DFT results

the I4/mmm Cs2HgO2(101)/Pnnm tetraindium triselenide (010) heterointerface was studied in r2SCAN+rVV10 with HSE06 band edges, where its valence offset (film less substrate) equals -1.85 eV and its conduction offset (film less substrate) equals 0.93 eV.